Na3Cu3P2 (R-3m)
functional: HSE06
calculated least direct gap: 1.33 eV

MnCl3 (Cc)
functional: HSE06
calculated least direct gap: 1.68 eV